Computed values

## Sc4CSb2 (I4/mmm), lead at the antimony position (Pb_Sb), on 1 of 10 sublattice sites
DFT (r2SCAN) results
D(E) averaged from about 0.4 eV below to about 0.4 eV above EF: 0.708 states/eV per atom

## GaIn3Se3S, free-standing 2D crystal
DFT (PBEsol) results
E_vac − E_VBM: 6.05 eV

## B2 RuTi (Pm-3m), scandium at the ruthenium position (Sc_Ru), x_Sc = 6.25%
DFT (r2SCAN) results
length of lattice vector a: 3.084 Å
avg. dopant–NN distance (8 neighbors): 2.755 Å
change in cell volume per atom: 1.759 %

## Sr2RuCuO6 (I4/m)
DFT (PBEsol) results
length of lattice vector a: 5.245 Å
unit-cell edge length c: 8.644 Å
ρ_calc: 6.086 g/cc
mean nearest-neighbour (NN) spacing: 2.047 Å
closest atom–atom distance: 1.904 Å

## BaSrTe2 (P4/mmm), neutral Te vacancy (next to 2 Ba and 4 Sr), 32-atom cell
DFT (r2SCAN) results
net magnetic moment of the simulation cell (spin only): 0.003 μB
maximum spin magnetic moment on a single atom: 0.000 μB

## TaSe3 (P21/m), Mg substituting for Ta (site 2 of 2), 1 in 8
r2SCAN+rVV10 results
D(E) averaged from about 0.4 eV below to about 0.4 eV above EF: 0.245 states/eV per atom

## Ni5Pd2Co7 (P3m1), gold at the palladium position (Au_Pd) (next to 6 Ni and 6 Pd), x_Au = 25%
DFT (r2SCAN) results
D(E) averaged from about 0.4 eV below to about 0.4 eV above EF: 0.973 states/eV per atom
spin polarization P close to the Fermi level: -70.36 %
net magnetic moment of the simulation cell (spin only): 33.87 μB
maximum spin magnetic moment on a single atom: 2.006 μB

## IrTa3 (Pm-3n)
hybrid DFT (HSE06) results
computed energy gap: 0.00 eV
observed: band gap 0 eV (A15, a metal, no gap)